Calculated properties

[vdW-DF2] V2TiSi2C5 (R3m): formation energy from the elements = -0.19 eV per atom
[PET-OMat-S (machine-learned potential)] Sn7Ge (P-43m): arithmetic mean of the Voigt and Reuss shear moduli = 20.75 GPa, E_VRH = 52.10 GPa, elastic stiffness coefficient c11 = 53.89 GPa, elastic stiffness coefficient c12 = 26.37 GPa, elastic stiffness coefficient c44 = 27.32 GPa, Voigt-Reuss-Hill Poisson ratio ν_VRH = 0.256
[SevenNet-0+D3(BJ) (machine-learned potential)] TiSi3O8 (C2): volume = 16.9 Å³/atom
[r²SCAN] SnPb6AlZr10 (P-31m), +1.5% uniaxial strain along [11-20]: volume = 22.9 Å³/atom